We ran DFT (r2SCAN) on FePI (Pmn21) and found that its formation enthalpy is 0.09 eV per atom.
We ran PBE+U on monoclinic Mn₃Nb₄O₁₃ (manganese niobium oxide) (Cm, monoclinic) and found that its formation enthalpy is -2.62 eV per atom.
We ran DFT (r2SCAN) on LaPbAlZrO6 (F-43m) and found that its formation enthalpy is -3.08 eV per atom.
When orthorhombic IrPtSi₂ (iridium platinum silicide) (Pmm2, orthorhombic) is calculated with DFT (PBE), the formation enthalpy is -0.55 eV per atom.
We ran DFT-LDA on Hf5As5O2 (C2/m) (remark: doubtful: it includes the strain energy of another functional's geometry) and found that its formation enthalpy is -1.51 eV per atom.
We ran r2SCAN+rVV10 on tetragonal Cu-In-Bi compound CuInBi (I4mm, tetragonal) (remark: doubtful: it includes the strain energy of another functional's geometry) and found that its formation enthalpy is 0.20 eV per atom.
We ran DFT (PBEsol) on Cu4Mg4AsP3 (P-43m) (remark: doubtful: it includes the strain energy of another functional's geometry) and found that its formation enthalpy is -0.35 eV per atom.
When orthorhombic RuNb₂WC₄ (ruthenium niobium tungsten carbide) (Pmm2, orthorhombic) is calculated with DFT (PBEsol), the formation enthalpy is -0.10 eV per atom.
When MgHfP2 (R-3m) is calculated with DFT-LDA, the formation enthalpy is -0.95 eV per atom.
We ran SevenNet-l3i5 (machine-learned potential) on rhombohedral BaSc₂SnO₆ (barium scandium tin oxide) (R32, rhombohedral) and found that its formation enthalpy is -2.64 eV per atom.
We ran DFT (r2SCAN) on cubic Fe-Li compound FeLi₃ (Pm3̄m, cubic) (remark: doubtful: it includes the strain energy of another functional's geometry) and found that its formation enthalpy is 0.41 eV per atom.
We ran DFT (PBE) on rhombohedral Sr-Co-In compound SrCo₅In (R3̄m, rhombohedral) and found that its formation enthalpy is 0.13 eV per atom.
When hexagonal ordered Ge₀.₅Si₀.₅C (P6̄m2, hexagonal) (P-6m2 order with 50% unlike pairs) is calculated with rev-vdW-DF2, the formation enthalpy is 0.55 eV per atom.
When trigonal Fe₃PtSeTe₃ (P3m1, trigonal) is calculated with DFT (PBE) (remark: doubtful: it includes the strain energy of another functional's geometry), the formation enthalpy is 0.04 eV per atom.
We ran PET-OMat-S (machine-learned potential) on hexagonal Y-Pt-In compound YPtIn (P6̄2m, hexagonal) and found that its formation enthalpy is -1.02 eV per atom.
When cubic antiperovskite Ni₃ZnN is calculated with rSCAN (remark: doubtful: it includes the strain energy of another functional's geometry), the formation enthalpy is -0.19 eV per atom.
We ran DFT (PBE) on tetragonal NbTlAlAs₂ (niobium thallium aluminum arsenide) (P4̄m2, tetragonal) and found that its formation enthalpy is -0.08 eV per atom.
We ran TPSS on CaZnSeTe (R3m) (remark: doubtful: it includes the strain energy of another functional's geometry) and found that its formation enthalpy is -1.03 eV per atom.
When orthorhombic TiZr₂O₆ (titanium zirconium oxide) (Immm, orthorhombic) is calculated with DFT (PBE), the formation enthalpy is -3.12 eV per atom.
We ran SevenNet-l3i5 (machine-learned potential) on hexagonal Au-Ga compound AuGa₃ (P6₃/mmc, hexagonal) (remark: doubtful: it includes the strain energy of another functional's geometry) and found that its formation enthalpy is -0.01 eV per atom.
When K5CuSe3 (P-62m) is calculated with DFT (r2SCAN), the formation enthalpy is -1.01 eV per atom.
We ran WC on orthorhombic TaTi₂C₃ (tantalum titanium carbide) (Immm, orthorhombic) (remark: doubtful: it includes the strain energy of another functional's geometry) and found that its formation enthalpy is -0.89 eV per atom.
When hexagonal Eu-Co-Ga compound EuCo₃Ga₂ (P6/mmm, hexagonal) is calculated with PBE+U, the formation enthalpy is -0.17 eV per atom.
We ran PET-OMAD-S (machine-learned potential) on hexagonal HfNb₃N₄ (hafnium niobium nitride) (P6̄m2, hexagonal) and found that its formation enthalpy is -1.47 eV per atom.